DFT results

Task: estimate the mBEEF result for the (010) surface of VCr [Cmmm] (6.2 Å film).
Answer: surface energy 3.00 J/m2

Q: What does DFT-PBEsol give for a (101) slab of AuAgIn4 intermetallic [P4/mmm, No. 123] (t_film = 15.1 Å)?
A: The surface energy is 0.68 J/m2.

Task: estimate the SevenNet-l3i5 (machine-learned potential) result for a (110) slab of scandium gallium oxide (Sc3GaO) [Cmcm, No. 63] (t_film = 9.5 Å).
Answer: surface energy 0.84 J/m2

Q: What does DFT-HSE06 give for a (110) slab of potassium lithium indium arsenide (K2LiInAs2) [Cmce, No. 64] (t_film = 4.9 Å)?
A: The surface energy is 0.47 J/m2.

Task: estimate the optB88-vdW result for the (110) surface of RuRh2Pd [P4/mmm] (5.7 Å film) (remark: doubtful: it includes the strain energy of another functional's geometry).
Answer: surface energy 2.52 J/m2

Q: What does DFT (LDA) give for a (010) slab of TiMo3 intermetallic [P21/m, No. 11] (t_film = 4.4 Å) (remark: doubtful: it includes the strain energy of another functional's geometry)?
A: The surface energy is 3.08 J/m2.

Task: estimate the DFT-PBEsol result for a (10-10) slab of LaCuGa intermetallic [P-62m, No. 189] (t_film = 18.2 Å).
Answer: surface energy 1.19 J/m2

Q: What does DFT-PBEsol give for a (110) slab of ordered Sr0.5Ca2.5Mg2 [P4/mmm, No. 123] (t_film = 8.4 Å)?
A: The surface energy is 0.57 J/m2.

Task: estimate the PET-OMat-S (machine-learned potential) result for a (11-20) slab of SrNiCu2 intermetallic [R3m, No. 160] (t_film = 8.2 Å).
Answer: surface energy 1.04 J/m2

Task: estimate the DFT-HSE06 result for a (110) slab of Y2NiIn intermetallic [P4/mmm, No. 123] (t_film = 12.0 Å) (remark: doubtful: it includes the strain energy of another functional's geometry).
Answer: surface energy 1.02 J/m2

Task: estimate the HSE12s result for a (010) slab of Sr2AgAl intermetallic [P21/m, No. 11] (t_film = 9.3 Å) (remark: doubtful: it includes the strain energy of another functional's geometry).
Answer: surface energy 0.62 J/m2

Q: What does r2SCAN+rVV10 give for the (001) surface of Zr3CoSi2 [Pnma] (10.3 Å film) (remark: doubtful: it includes the strain energy of another functional's geometry)?
A: The surface energy is 2.12 J/m2.

Q: What does SG4 give for a (110) slab of ordered Ta1.5Nb0.5Mo [P4/mmm, No. 123] (t_film = 9.1 Å) (remark: doubtful: it includes the strain energy of another functional's geometry)?
A: The surface energy is 2.84 J/m2.

Task: estimate the r2SCAN+SOC result for a (100) slab of MgLaCu2Al intermetallic [I-4m2, No. 119] (t_film = 8.3 Å).
Answer: surface energy 1.14 J/m2

Task: estimate the HSEsol result for a (010) slab of ordered RbAuSe0.5Te0.5 [Amm2, No. 38] (t_film = 3.5 Å) (remark: doubtful: it includes the strain energy of another functional's geometry).
Answer: surface energy 0.18 J/m2

Task: estimate the rMS-RPBEl result for the (100) surface of CoNi3Al3 [Imm2] (6.6 Å film) (remark: doubtful: it includes the strain energy of another functional's geometry).
Answer: surface energy 2.03 J/m2

Task: estimate the DFT-r2SCAN result for a (010) slab of B3NPAs [Cm, No. 8] (t_film = 7.4 Å).
Answer: surface energy -0.07 J/m2

Task: estimate the DFT-r2SCAN result for a (110) slab of Au5Zn2Ga2 intermetallic [C2/m, No. 12] (t_film = 7.8 Å) (remark: doubtful: it includes the strain energy of another functional's geometry).
Answer: surface energy 0.57 J/m2

Q: What does r2SCAN+SOC give for a (001) slab of CaZnSn intermetallic [Pnma, No. 62] (t_film = 4.0 Å) (remark: doubtful: it includes the strain energy of another functional's geometry)?
A: The surface energy is 0.77 J/m2.

Task: estimate the PET-OMat-S (machine-learned potential) result for a (100) slab of LaPt2Zn4 intermetallic [P42/mnm, No. 136] (t_film = 11.3 Å).
Answer: surface energy 1.23 J/m2

Task: estimate the AM05 result for a (110) slab of WNi3Zn2 intermetallic [P4/mmm, No. 123] (t_film = 11.3 Å) (remark: doubtful: it includes the strain energy of another functional's geometry).
Answer: surface energy 2.69 J/m2

Q: What does MEAM (force field) give for a (100) slab of MnFe2Ni intermetallic [I4/mmm, No. 139] (t_film = 6.9 Å)?
A: The surface energy is 2.07 J/m2.

Task: estimate the PET-OMat-S (machine-learned potential) result for a (010) slab of scandium platinum silicide (ScPt2Si) [Cmcm, No. 63] (t_film = 9.8 Å).
Answer: surface energy 1.72 J/m2

Q: What does PET-MAD-S 1.6 (machine-learned potential) give for the (0001) surface of Ti4Al3 [P63/m] (6.7 Å film)?
A: The surface energy is 1.83 J/m2.

Q: What does WC give for the (010) surface of TaNb2Mo3 [Amm2] (4.8 Å film) (remark: doubtful: it includes the strain energy of another functional's geometry)?
A: The surface energy is 3.30 J/m2.

Task: estimate the SevenNet-0 (machine-learned potential) result for a (100) slab of TiCo3 intermetallic [I4/mmm, No. 139] (t_film = 7.1 Å).
Answer: surface energy 2.06 J/m2

Task: estimate the DFT-PBEsol result for a (11-20) slab of scandium niobium nitride (ScNbN2) [P63/mmc, No. 194] (t_film = 6.1 Å).
Answer: surface energy 3.14 J/m2

Task: estimate the r2SCAN+SOC result for a (0001) slab of Ba3Sr3Ca intermetallic [P63/m, No. 176] (t_film = 13.7 Å) (remark: doubtful: it includes the strain energy of another functional's geometry).
Answer: surface energy 0.36 J/m2

Q: What does MACE-MPA-0 (machine-learned potential) give for a (11-20) slab of ScNa2O6I [R-3, No. 148] (t_film = 5.5 Å)?
A: The surface energy is 0.99 J/m2.

Task: estimate the DFT-PBEsol result for a (001) slab of gold germanide (Au12Ge) [Im-3, No. 204] (t_film = 11.5 Å).
Answer: surface energy 1.02 J/m2

Task: estimate the PET-OMat-S (machine-learned potential) result for a (10-10) slab of MgScCu2 intermetallic [P63/mmc, No. 194] (t_film = 3.8 Å).
Answer: surface energy 1.52 J/m2

Q: What does DFT-HSE06 give for the (10-10) surface of TiCu2Al [P63/mmc] (3.5 Å film) (remark: doubtful: it includes the strain energy of another functional's geometry)?
A: The surface energy is 2.12 J/m2.